Compound, Space group, System, Theory, Remark, Result
MoRu7, P-6m2, -, DFT (r2SCAN), -, compliances at 0 K (S11 + S12) 1.50 1/TPa; compliances at 0 K (S13) -0.42 1/TPa; compliances at 0 K (S33) 1.78 1/TPa
F8HfSn2, No. 12, conduction electrons, r2SCAN+SOC, -, highest power factor over relaxation time (300 K) 19 ×10¹⁰ W/(m K² s); highest power factor over relaxation time (600 K) 33 ×10¹⁰ W/(m K² s); highest power factor over relaxation time (900 K) 41 ×10¹⁰ W/(m K² s)
GeO4PbSr, No. 19, -, DFT (r2SCAN), -, largest shear thickness coupling k2 1.9 %; largest clamped film e31f 0.37 C/m²; largest harvesting figure 0.9 GPa
C4H12BKO12Sr, No. 1, -, DFT (r2SCAN), -, refractive indices for light polarised (at θ = 88° from z and φ = 56° from x) 1.508; refractive indices for light polarised (at θ = 87° from z and φ = 147° from x) 1.572; refractive indices for light polarised (at θ = 4° from z and φ = −73° from x) 1.593
B2CCe, No. 166, -, DFT (r2SCAN), -, mean phonon frequency (Ce) 138 cm-1; mean phonon frequency (B) 599 cm-1; mean phonon frequency (C) 620 cm-1
CuGa3As2Te2, P-4m2, -, r2SCAN+SOC, "The undoped crystal's own electrons and holes change the coefficient by 10 μV/K or more up to 10¹⁹ per cm³ at 600 K and up to 10¹⁹ at 900 K, and the second set's often at heavier doping and lower temperature too. Those values, of which some even have their sign reversed, hang on the gap, and on giving electrons and holes the same relaxation time. r2SCAN usually makes a gap too narrow. HSE06 gives these bands a gap of 0.80 eV", undoped conductivity over relaxation time (300 K) 0.0021 ×10¹⁸ per Ω m s; undoped conductivity over relaxation time (600 K) 0.15 ×10¹⁸ per Ω m s; undoped conductivity over relaxation time (900 K) 0.93 ×10¹⁸ per Ω m s
Ba2S6Se, No. 2, -, r2SCAN+rVV10 and r2SCAN, -, strongest infrared line 456 cm-1; strongest infrared line's intensity 191 km/mol; total infrared intensity 1146 km/mol; highest polar longitudinal frequency 478 cm-1
ScHBrCl, P63mc, at 300 K, r2SCAN+rVV10, -, cubic forces at classical thermal displacements percent of harmonic 18; four phonon percent of heat carrying phonons scattering 5; tunnelling percent of conductivity 1